amorphous Hf53W28Ge12Ti7 oxide was studied in r2SCAN+rVV10 (remark: a learned potential made the glass; the cells have voids), where its harmonic c$_V$ at 100 K equals 0.135 kJ/(kg K), its harmonic c$_V$ at 150 K equals 0.197 kJ/(kg K), its harmonic c$_V$ at 200 K equals 0.245 kJ/(kg K), its harmonic c$_V$ at 250 K equals 0.282 kJ/(kg K), its harmonic c$_V$ at room temperature equals 0.309 kJ/(kg K) and its harmonic c$_V$ at 400 K equals 0.347 kJ/(kg K). Within r²SCAN, amorphous (HfO$_2$)$_{0.611}$(Y$_2$O$_3$)$_{0.25}$(Ta$_2$O$_5$)$_{0.139}$ (remark: a learned potential made the glass) is found to have a static relative permittivity of 18.931.